Formula & Space group & System & Theory & Remark & Work function [eV] \\
\hline
cubic Co-Ti compound CoTi (110) surface & Pm$\bar{3}$m, No. 221 & 6.2 Å thick film & DFT-r2SCAN & doubtful & 4.32 \\
hexagonal CoTe (cobalt(II) telluride) & P6$_3$/mmc, No. 194 & (10$\bar{1}$0) slab, 6.7 Å thick film & DFT-PBEsol & - & 4.67 \\
Mo-Ni compound MoNi & - & (001)-oriented slab, approximately 11 Å in thickness, {001}-oriented in the parent tetragonal frame, niobium in place of the outermost molybdenum & DFT-r2SCAN & doubtful & 3.97 \\
C16 Zr$_2$Ni (101) surface & - & 6.1 Å thick film & DFT-PBE & - & 3.56 \\
trigonal TiSTe & P3m1, No. 156 & atomically thin sheet, 2L & DFT (LDA) & - & 5.36 \\
hexagonal Mo-Ru compound MoRu (11$\bar{2}$0) surface & P$\bar{6}$m2, No. 187 & 5.5 Å thick film & DFT-PBE & - & 4.35 \\
Heusler MnNi$_2$Sn (110) surface & Fm$\bar{3}$m, No. 225 & 8.4 Å thick film & DFT-r2SCAN & - & 4.47 \\
TiIrSi2 & Pmn21 & (100) surface, 7.9 Å film & PW91 & - & 4.55 \\